Computed values

[r2SCAN] Mg3MoO6 in R3, no. 146: static k value = 17.2
[r2SCAN+rVV10, for the best-conducting or the mean polarisation] Zr2Ga3 in Fdd2 (remark: above a zero of ε1 at 0.95 eV that is too damped to count): energy of the lowest-lying plasmon mode for the most conducting or the mean polarization = 15.96 eV